DFT results

Compound & Space group & System & Method & Result & expt. \\
\hline
Sr$_{3}$Ca$_{4}$Zn$_{8}$Os(CO$_{3}$)$_{16}$ & R$\bar{3}$, rhombohedral & - & r2SCAN & ρ 4.01 g/cm^3; decomposition energy ΔE$_{d}$ (compound minus competing phases) 53 meV atom⁻¹; cohesive energy 5.52 eV per atom & - \\
BeCo$_{2}$O$_{4}$ & Pnma, orthorhombic & no spin & r2SCAN & ρ 5.61 g/cm^3; cohesive energy 5.32 eV per atom & - \\
Ti$_{18}$O$_{17}$N$_{13}$ & Amm2, orthorhombic & - & r2SCAN & ρ 3.98 g/cm^3; decomposition energy ΔE$_{d}$ (compound minus competing phases) 53 meV atom⁻¹; cohesive energy 6.56 eV per atom; total DOS at the Fermi energy 0.23 per eV per atom & - \\
Ta$_{2}$MoSi & P4$_{2}$/n, tetragonal & - & r2SCAN & ρ 12.40 g/cm^3; cohesive energy 6.95 eV per atom; total DOS at the Fermi energy 0.451 per eV per atom & - \\
Zr3N2 & R-3c & - & r2SCAN & ρ 6.93 g/cm^3; decomposition energy ΔE$_{d}$ (compound minus competing phases) 31 meV atom⁻¹; cohesive energy 6.91 eV per atom; total DOS at the Fermi energy 0.38 per eV per atom & - \\
HfZrN$_{2}$ & P4/mmm, tetragonal & - & r2SCAN & ρ 10.46 g/cm^3; decomposition energy ΔE$_{d}$ (compound minus competing phases) 64 meV atom⁻¹; cohesive energy 7.31 eV per atom; total DOS at the Fermi energy 0.31 per eV per atom & - \\
SrLa$_{12}$Sn$_{2}$TcO$_{24}$ & P1, triclinic & - & r2SCAN & ρ 5.89 g/cm^3; decomposition energy ΔE$_{d}$ (compound minus competing phases) 60 meV atom⁻¹; cohesive energy 6.49 eV per atom & - \\
MoGeSi & P4/nmm & - & r2SCAN & ρ 7.66 g/cm^3; cohesive energy 4.99 eV per atom; total DOS at the Fermi energy 0.08 per eV per atom & - \\
SiC & Pa-3 & - & r2SCAN & ρ 3.34 g/cm^3; decomposition energy ΔE$_{d}$ (compound minus competing phases) 509 meV atom⁻¹; cohesive energy 5.93 eV per atom & SiC (phase not stated): density = 3.21 g/cm³ (platelets); SiC (β (cubic), F-43m): cohesive energy = 6.34 eV per atom \\
Nb$_{16}$N$_{17}$ & I$\bar{4}$m2, tetragonal & - & PBEsol & ρ 8.22 g/cm^3; decomposition energy ΔE$_{d}$ (compound minus competing phases) 24 meV atom⁻¹; total DOS at the Fermi energy 0.18 per eV per atom & - \\
Zr$_{2}$WOs$_{3}$ & R$\bar{3}$m, rhombohedral & - & r2SCAN & ρ 15.08 g/cm^3; decomposition energy ΔE$_{d}$ (compound minus competing phases) 50 meV atom⁻¹; cohesive energy 7.66 eV per atom; total DOS at the Fermi energy 0.99 per eV per atom & - \\
KRh8Sb5 & P4/mmm & - & r2SCAN & ρ 8.65 g/cm^3; decomposition energy ΔE$_{d}$ (compound minus competing phases) 19 meV atom⁻¹; cohesive energy 4.50 eV per atom; total DOS at the Fermi energy 0.39 per eV per atom & - \\
NaCa$_{4}$B$_{3}$N$_{6}$ & R$\bar{3}$m, rhombohedral & - & r2SCAN & ρ 2.54 g/cm^3; decomposition energy ΔE$_{d}$ (compound minus competing phases) -38 meV atom⁻¹; cohesive energy 5.35 eV per atom & - \\
Mg$_{47}$Zn$_{6}$OsN$_{36}$ & P$\bar{6}$, hexagonal & - & r2SCAN & ρ 3.32 g/cm^3; decomposition energy ΔE$_{d}$ (compound minus competing phases) 72 meV atom⁻¹; cohesive energy 3.75 eV per atom & - \\
LiCuBeSnS$_{4}$ & I$\bar{4}$, tetragonal & - & r2SCAN & ρ 3.58 g/cm^3; decomposition energy ΔE$_{d}$ (compound minus competing phases) 9 meV atom⁻¹; cohesive energy 3.89 eV per atom & - \\
Ir$_{3}$Cd$_{2}$P & P4$_{1}$32, cubic & - & r2SCAN & ρ 14.64 g/cm^3; decomposition energy ΔE$_{d}$ (compound minus competing phases) 123 meV atom⁻¹; cohesive energy 4.63 eV per atom; total DOS at the Fermi energy 0.19 per eV per atom & - \\
HfZr3Sn4O12 & Pc & - & r2SCAN & ρ 6.21 g/cm^3; decomposition energy ΔE$_{d}$ (compound minus competing phases) 38 meV atom⁻¹; cohesive energy 6.30 eV per atom & - \\
MgAuAl & F$\bar{4}$3m, cubic & - & r2SCAN & ρ 6.95 g/cm^3; decomposition energy ΔE$_{d}$ (compound minus competing phases) 65 meV atom⁻¹; cohesive energy 3.36 eV per atom; total DOS at the Fermi energy 0.38 per eV per atom & - \\
HgIn$_{2}$S$_{4}$ & Fd$\bar{3}$m, cubic & - & r2SCAN+rVV10 & ρ 5.74 g/cm^3; decomposition energy ΔE$_{d}$ (compound minus competing phases) -32 meV atom⁻¹; cohesive energy 3.27 eV per atom & density = 5.79 g/cm³ (spinel) \\
Mn$_{31}$SbO$_{32}$ & Cm, monoclinic & - & r2SCAN+U & ρ 5.41 g/cm^3; decomposition energy ΔE$_{d}$ (compound minus competing phases) 62 meV atom⁻¹; total DOS at the Fermi energy 0.05 per eV per atom & - \\
TlGa$_{2}$AlAs$_{4}$ & I$\bar{4}$, tetragonal & - & r2SCAN & ρ 5.69 g/cm^3; decomposition energy ΔE$_{d}$ (compound minus competing phases) 41 meV atom⁻¹; cohesive energy 3.21 eV per atom & - \\
Tl$_{2}$SrSe$_{2}$ & R$\bar{3}$m, rhombohedral & - & r2SCAN & ρ 6.67 g/cm^3; decomposition energy ΔE$_{d}$ (compound minus competing phases) 4 meV atom⁻¹; cohesive energy 3.42 eV per atom & - \\
GeSi$_{7}$O$_{16}$ & P3$_{1}$21, trigonal & - & r2SCAN & ρ 2.86 g/cm^3; decomposition energy ΔE$_{d}$ (compound minus competing phases) 13 meV atom⁻¹; cohesive energy 6.28 eV per atom & - \\
Nb$_{3}$WSe$_{8}$ & P6$_{3}$/mmc, hexagonal & - & vdW-DF-cx & ρ 7.32 g/cm^3; decomposition energy ΔE$_{d}$ (compound minus competing phases) 4 meV atom⁻¹; total DOS at the Fermi energy 0.54 per eV per atom & - \\